Re4Al11 (P-1), neutral C interstitial, 30-atom cell, Re-rich
functional: DFT (r2SCAN)
E_f: 1.53 eV

RhPt₃Al₄ (No. 146), neutral V_Rh, 32-atom supercell, referenced to the pure elements
functional: hybrid DFT (HSE06)
remark: doubtful: it includes the strain energy of another functional's geometry
E_f: 2.06 eV

BaSnO₃ (barium metastannate) (No. 148), neutral V_O, 40-atom supercell, referenced to the pure elements
functional: DFT (PBEsol)
E_f: 3.89 eV

Sr₄Pd₅Zn₃ (No. 187), neutral Arᵢ, 36-atom supercell, referenced to the pure elements
functional: DFT (PBEsol)
E_f: 2.70 eV

RhZn₁₅ (No. 149), neutral V_Zn (site 1 of 5), Rh-rich limit, 48-atom supercell
functional: DFT (PBEsol)
E_f: 0.29 eV

Ti₆Co₅ (No. 65), neutral Tiᵢ, Ti-rich limit, 33-atom supercell
functional: DFT (r2SCAN)
remark: doubtful: it includes the strain energy of another functional's geometry
E_f: 0.33 eV

Mg2CdTeO6 (R3), neutral Cd vacancy, 40-atom cell, from the pure elements
functional: PBEsol+D3(BJ)
remark: doubtful: it includes the strain energy of another functional's geometry
E_f: 5.76 eV

BaSrTe₂ (No. 166), neutral V_Te, 28-atom supercell, referenced to the pure elements
functional: DFT (r2SCAN)
remark: doubtful
E_f: 4.63 eV

Pt3In (C2/m), neutral H interstitial, 32-atom cell, In-rich
functional: r2SCAN+SOC
E_f: 0.43 eV

TiW (No. 59), neutral V_Ti (next to 6 Ti and 8 W), Ti-rich limit, 32-atom supercell
functional: DFT (r2SCAN)
E_f: 2.33 eV

CsNaPbF₆ (No. 149), neutral Fᵢ, 27-atom supercell, referenced to the pure elements
functional: DFT (PBEsol)
E_f: 0.53 eV

Hf₂CN (No. 160), neutral N_C, 28-atom supercell, referenced to the pure elements
functional: optB88-vdW
remark: doubtful: it includes the strain energy of another functional's geometry
E_f: -2.76 eV

Co₂PtCu₄Al₃ (No. 156), neutral V_Co (11-fold site), 30-atom supercell, referenced to the pure elements
functional: DFT (PBEsol)
E_f: -0.34 eV

PdAgF₄ (No. 14), neutral Pdᵢ, 24-atom supercell, referenced to the pure elements
functional: PET-OMat-S (machine-learned potential)
E_f: 1.69 eV

defect stannite zinc selenogallate, neutral V_Ga, 35-atom supercell, referenced to the pure elements
functional: DFT (PBEsol)
remark: doubtful
E_f: 4.05 eV

VNbMo₂O₁₀ (No. 99), neutral Nbᵢ, 28-atom supercell, referenced to the pure elements
functional: hybrid DFT (HSE06)
remark: doubtful: it includes the strain energy of another functional's geometry
E_f: -0.96 eV

MgScCuZn (No. 216), neutral Zn_Sc, 32-atom supercell, referenced to the pure elements
functional: SOGGA
remark: doubtful: it includes the strain energy of another functional's geometry
E_f: 1.62 eV

MoPt₇ (No. 139), neutral V_Pt (next to 12 Pt), Pt-rich limit, 40-atom supercell
functional: hybrid DFT (HSE06)
remark: doubtful: it includes the strain energy of another functional's geometry
E_f: 1.34 eV

MgHg3Se2Te2 (Pmm2), neutral Te vacancy (next to 2 Hg and 2 Mg), 32-atom cell, from the pure elements
functional: PET-OMAD-S (machine-learned potential)
E_f: 1.71 eV

Ba₂SrPd₉ (No. 12), neutral Srᵢ, 36-atom supercell, referenced to the pure elements
functional: DFT (r2SCAN)
E_f: 1.15 eV

Ca₂Pt₃Zn (No. 166), neutral Hᵢ, 24-atom supercell, referenced to the pure elements
functional: DFT (PBEsol)
E_f: 0.05 eV

MgCoCrS₄ (No. 74), neutral V_Co, 28-atom supercell, referenced to the pure elements
functional: hybrid DFT (HSE06)
remark: doubtful: it includes the strain energy of another functional's geometry
E_f: 5.34 eV

Ru₃Ir₂Cu₂Al₃ (No. 2), neutral V_Ru (8-fold site), 30-atom supercell, referenced to the pure elements
functional: hybrid DFT (HSE06)
remark: doubtful: it includes the strain energy of another functional's geometry
E_f: 0.97 eV

Nb₆RuIn (No. 200), neutral V_Ru, 32-atom supercell, referenced to the pure elements
functional: DFT (PBEsol)
E_f: 4.44 eV

CsKSiH₆ (No. 216), neutral Kᵢ, 72-atom supercell, referenced to the pure elements
functional: DFT (PBEsol)
remark: doubtful
E_f: 0.73 eV

Y₈Si₃Te₃Se (No. 166), neutral Se_Si, 30-atom supercell, referenced to the pure elements
functional: hybrid DFT (HSE06)
remark: doubtful: it includes the strain energy of another functional's geometry
E_f: -2.11 eV

Fe₄Pt₃Ni₅ (No. 6), neutral V_Ni (site 3 of 3), 24-atom supercell, referenced to the pure elements
functional: DFT (PBEsol)
E_f: 1.73 eV

Y₅Ag₂In (No. 140), neutral V_Y (14-fold site), 32-atom supercell, referenced to the pure elements
functional: BEEF-vdW
remark: doubtful: it includes the strain energy of another functional's geometry
E_f: 1.39 eV

CsRb₃Cd₂Sn₂ (No. 6), neutral V_Rb (site 1 of 3), 32-atom supercell, referenced to the pure elements
functional: TM
remark: doubtful: it includes the strain energy of another functional's geometry
E_f: 1.32 eV

MoCoGe₄ (No. 26), neutral V_Mo, 24-atom supercell, referenced to the pure elements
functional: DFT-LDA
remark: doubtful: it includes the strain energy of another functional's geometry
E_f: 1.69 eV

Ta4SiC2 (Cmcm), neutral H interstitial, 42-atom cell, from the pure elements
functional: DFT (r2SCAN)
E_f: 0.42 eV

BaAu₂GeSn (No. 129), neutral V_Ba, 30-atom supercell, referenced to the pure elements
functional: DFT (r2SCAN)
E_f: 3.94 eV